crystal  space group  method  result
P2SbTi5  I4/mcm  DFT (r2SCAN)  3p orbital population per P atom (occupied states) 3.8; P 3p-band center vs. E_F (occupied states) -4.45 eV
B12H12Pb  P31c  DFT (r2SCAN)  1s orbital population per H atom (occupied states) 0.9; centroid of the occupied H 1s PDOS (E_VBM = 0) -2.59 eV
Al2CuLaZn  Imm2  DFT (r2SCAN)  5d orbital population per La atom (occupied states) 2.4; La 5d-band center vs. E_F (occupied states) -1.95 eV; 4f orbital population per La atom (occupied states) 0.1; La 4f-band center vs. E_F (occupied states) -1.56 eV; 3d orbital population per Cu atom (occupied states) 9.7; Cu 3d-band center vs. E_F (occupied states) -3.21 eV
CaLa3Te6Y2  C2/m  r²SCAN+rVV10  5d orbital population per La atom (occupied states) 2.3; 4f orbital population per La atom (occupied states) 0.2; La 4f-band center vs. E_F (occupied states) -2.06 eV; 4d orbital population per Y atom (occupied states) 2.2; 5s orbital population per Te atom (occupied states) 1.6; Te 5s-band center vs. E_F (occupied states) -12.49 eV